DFT results

| Formula | Symmetry | Method | Result |
|---|---|---|---|
| Ba$_2$Sr$_6$MnTi$_7$O$_{24}$ | Cmm2 | r2SCAN+U | electron DOS effective mass 3.9 m0; electron effective density of states (Nc) at 300 K 1.9e+20 cm^-3; energy difference from the first conduction band to the next with the same spin 0.00 eV; hole mass 2.0 m0; valence band DOS mass 4.8 m0; 300 K effective density of valence-band states N$_V$ 2.6e+20 cm^-3 |
| Ba$_2$LaPtO$_6$ | Fm-3m | DFT (r2SCAN) | enthalpy of formation -2.42 eV/atom |
| Sr2InBi4 | I4/mmm | r2SCAN+rVV10 | Bi–Bi nearest-neighbor distance 3.40 Å; Sr–In nearest-neighbor distance 3.40 Å |
| HfVO$_4$ | P2/c | r2SCAN+U | separation of the two highest valence bands in the VBM spin channel 0.31 eV |